Calculated properties

crystal & system & functional & remark & result \\
\hline
dried non-crystalline SiO2 featuring exposed, strained Si sites and free OH groups at an areal density of 1.4 nm⁻² & reaction [C6H5N]H* + Hf(NMe2)4 → [C6H5N]Hf(NMe2)3* + HNMe2 (Hf(NMe2)4 = tetrakis(dimethylamido)hafnium) at a full inhibitor layer of aniline (bound by aniline → C6H6N* + H*; 1.4 per nm²), 1.45 nm² surface unit cell & HSE06-D3(BJ)//r²SCAN+rVV10 & not checked against measurements; one patch of a glass that a learned potential made; the slab has a lower form & reaction energy from the separated reactants to the adsorbed products -1.42 eV; reaction energy between isolated reactants and isolated products -0.68 eV \\
bare Ru(0001) slab & reaction Ru(EtCp)2 → C14H17Ru* + H* (by C-H scission; Ru(EtCp)2 = bis(ethylcyclopentadienyl)ruthenium) at a full inhibitor layer of (tert-butyl)(dimethylamino)dimethylsilane (bound by SiMe2(tBu)(NMe2) → SiC8H20N* + ½ H2; 1.9 per nm²), less one molecule per cell,, 1.57 nm² surface unit cell & r²SCAN+rVV10 & not checked against measurements; the inhibitors move aside, over an unknown barrier & reaction energy from the separated reactants to the adsorbed products -2.19 eV \\
wurtzite CoO(0001) with 5.7 bridging OH per nm² (a model of native cobalt oxide) & reaction MoCl5 → MoCl4* + Cl* at a full inhibitor layer of butylphosphonic acid (bound by BuPO3H2 → PC4H10O3* + H*; 2.8 per nm²), less one molecule per cell,, 1.40 nm² surface unit cell & r²SCAN+rVV10 & not checked against measurements; a surface atom is drawn up, over an unknown barrier; in the adsorbed product the ligand only bridges to the surface & reaction energy from the separated reactants to the adsorbed products -2.73 eV \\
TiN(111), with a full layer of O in the places of the next N, and H on one O in three & reaction O-H* + Hf(MeCp)2Me(OMe) → O-Hf(MeCp)2(OMe)* + CH4 (Hf(MeCp)2Me(OMe) = methoxo(methyl)bis(methylcyclopentadienyl)hafnium), 1.62 nm² cell & optB88-vdW//r²SCAN+rVV10 & not checked against measurements & reaction energy from the separated reactants to the adsorbed products -2.20 eV; reaction energy between isolated reactants and isolated products -1.92 eV; energy required to desorb the gaseous product 0.28 eV \\
amorphous MoO3, OH coverage 4.1 nm⁻² (native MoOx model) & reaction MoCl5 → MoCl4* + Cl* at a full inhibitor layer of (dimethylamino)trimethylsilane (bound by SiMe3(NMe2) + H* → SiC3H9* + C2H7N; 2.7 per nm²), less one molecule per cell,, 1.46 nm² surface unit cell & rev-vdW-DF2//r²SCAN+rVV10 & not checked against measurements; a surface atom is drawn up, over an unknown barrier; one patch of a glass that a learned potential made & reaction energy from the separated reactants to the adsorbed products -0.71 eV \\
bare Cu(111) slab & reaction Ru(dmpd)2 → Ru(dmpd)* + dmpd* (Ru(dmpd)2 = bis(2,4-dimethylpentadienyl)ruthenium), 1.48 nm² surface unit cell & RPBE//r²SCAN+rVV10 & not checked against measurements & reaction energy from the separated reactants to the adsorbed products 1.69 eV \\
bare W(110) slab & reaction MoO2(acac)2 → MoO(acac)2* + O* (MoO2(acac)2 = bis(acetylacetonato)dioxomolybdenum) at a full inhibitor layer of butanethiol (bound by BuSH → C4H9S* + ½ H2; 6.1 per nm²), less one molecule per cell,, 1.48 nm² surface unit cell & r²SCAN+rVV10 & not checked against measurements; the inhibitors move aside, over an unknown barrier; the reference layer relaxed to a lower form & reaction energy from the separated reactants to the adsorbed products 0.95 eV \\
OH-terminated amorphous HfO2 (6.7 OH nm⁻²) & reaction HfCl4 → HfCl3* + Cl* at a full inhibitor layer of phenylphosphonic acid (bound by PhPO3H2 + OH* → PC6H5O3* + H* + H2O; 3.3 per nm²), less one molecule per cell,, 1.19 nm² surface unit cell & optB88-vdW//r²SCAN+rVV10 & not checked against measurements; in the adsorbed product the ligand only bridges to the surface; one patch of a glass that a learned potential made & reaction energy from the separated reactants to the adsorbed products -1.14 eV \\
NiSi(010) (bare, space group Pnma, shortest axis b) & reaction HfCp(NMe2)3 → Hf(NMe2)3* + C5H5* (with further changes of bonds; HfCp(NMe2)3 = (cyclopentadienyl)tris(dimethylamido)hafnium), 1.13 nm² surface unit cell & rev-vdW-DF2//r²SCAN+rVV10 & not checked against measurements; other bonds change too; the slab has a lower form & reaction energy from the separated reactants to the adsorbed products -1.91 eV \\
θ-TaN(0001), with a full layer of NH in the places of the next N & reaction N-H* + Ru(EtCp)2 → N-Ru(EtCp)* + EtCpH (Ru(EtCp)2 = bis(ethylcyclopentadienyl)ruthenium), 0.89 nm² cell & r²SCAN+rVV10 & not checked against measurements; its electronic state is in doubt & reaction energy from the separated reactants to the adsorbed products 0.82 eV; energy required to desorb the gaseous product 0.73 eV \\
bare Co(0001) slab & reaction MoO2Cl2 → MoOCl2* + O* at a full inhibitor layer of butylphosphonic acid (bound by BuPO3H2 → PC4H10O3* + ½ H2; 5.4 per nm²), less one molecule per cell,, 1.47 nm² surface unit cell & rev-vdW-DF2//r²SCAN+rVV10 & not checked against measurements; the inhibitors move aside, over an unknown barrier & reaction energy from the separated reactants to the adsorbed products -0.67 eV \\
Si0.5Ge0.5(100), with OH on each dimer's Si and H on its Ge, on alternate sides of the row & reaction Ru(EtCp)2 → Ru(EtCp)* + EtCp* (with further changes of bonds, opening one of the surface's Si-Ge bonds; Ru(EtCp)2 = bis(ethylcyclopentadienyl)ruthenium), 1.22 nm² cell & r²SCAN+rVV10 & not checked against measurements; one random arrangement of the alloy & reaction energy from the separated reactants to the adsorbed products 0.93 eV \\
bare Pt(111) slab & reaction MoO2Cl2 → MoO2Cl* + Cl* at a full inhibitor layer of acetic acid (bound by AcOH → C2H3O2* + ½ H2; 7.2 per nm²), less one molecule per cell,, 1.67 nm² surface unit cell & rev-vdW-DF2//r²SCAN+rVV10 & not checked against measurements; includes a rearrangement of the surface; the inhibitors move aside, over an unknown barrier & reaction energy from the separated reactants to the adsorbed products -0.59 eV \\
clean C54-TiSi2(001) & reaction Ru(PhEt)(Et-chd) → Ru(PhEt)* + Et-chd* (with further changes of bonds; Ru(PhEt)(Et-chd) = (1-ethyl-1,4-cyclohexadiene)(ethylbenzene)ruthenium), 1.57 nm² surface unit cell & rev-vdW-DF2//r²SCAN+rVV10 & not checked against measurements; other bonds change too; the slab has a lower form & reaction energy from the separated reactants to the adsorbed products -3.21 eV \\
amorphous WO3 surface bearing 4.1 OH groups per square nanometer, a model of the native oxide on W metal & reaction C5H13O2Si* + H* → C3H8 + C2H6O2Si* at a full inhibitor layer of trimethoxy(propyl)silane (bound by Si(nPr)(OMe)3 + H* → SiC5H13O2* + CH4O; 2.0 per nm²), 1.46 nm² surface unit cell & HSE06-D3(BJ)//r²SCAN+rVV10 & r2SCAN+rVV10 missed its lab check on layers' densities and losses; one patch of a glass that a learned potential made & energy of reaction to the adsorbed products 1.61 eV \\
bare Mo(110) slab & reaction [O]* + MoOF4 → F* + [O]MoOF3* at a full inhibitor layer of acetic acid (bound by AcOH → C2H3O* + O* + ½ H2; 3.9 per nm²), 1.54 nm² surface unit cell & rev-vdW-DF2//r²SCAN+rVV10 & not checked against measurements & reaction energy from the separated reactants to the adsorbed products -1.55 eV \\